First-principles data

crystal & system & method & remark & result \\
\hline
amorphous In2O3 & In atom (with a share of the trapped electrons; neighbours O at 2.08, 2.22 and 2.26 Å; nearest metal In at 2.93 Å; 3.18 Å from the defect) at interstitial H (charge -1; as a hydroxyl; nearest metals In at 2.4 Å, In at 2.6 Å, In at 2.6 Å, In at 2.9 Å and In at 2.9 Å) & LAK on r2SCAN geometries & such values missed their lab check, which had only other elements; a learned potential made the glass; it may ionize in a larger cell; metals trap two of the electrons, and in HSE06 such forms are almost never as stable as charge +1; includes a lasting rearrangement of the glass & quadrupole coupling C_Q of ¹¹⁵In -447 MHz; field-gradient asymmetry η 0.72 \\
pristine Rh(111) & ordered monolayer of the phosphonic acid C12H27O3P (R-PO(OH)2 → RPO3* + H2, R = dodecyl), molecular coverage 3.22 nm⁻², 1 per periodic cell & rev-vdW-DF2 & this kind of calculation missed its lab check; such changes were mostly too negative & change in work function on coating -0.83 eV \\
MgO & boron dopant on a magnesium site neighboring a gallium dopant on a magnesium site, charge +1, spin 1/2, about Cs symmetry, nucleus: O with 1 Ga at 1.96 Å and 4 Mg at 1.99 to 2.12 Å, 2.76 Å from the atom with the most spin, mean of 2 alike & PBEsol on HSE06 geometries & this charge is never the stable one & isotropic ¹⁷O hyperfine coupling a -57.4 MHz; axial ¹⁷O hyperfine coupling b (A∥ = a + 2b) -4.15 MHz; quadrupole coupling eQVzz/h of ¹⁷O -3.57 MHz; net spin on the atom (in its Voronoi cell) 0.041 electrons \\
Hf$_{0.5}$Zr$_{0.5}$O$_2$ in the antipolar Pbca structure with a cation-site Ce doping level of 12.5% & epitaxially strained to the (001) plane of the polar phase at +2% biaxial strain, in its own lowest-energy orientation, single Hf$_{14}$Zr$_{14}$Ce$_4$O$_{64}$ SQS & HSE06 on r2SCAN+rVV10 geometries & not checked against measurements & calculated band gap (counting any defect levels) 3.9 eV \\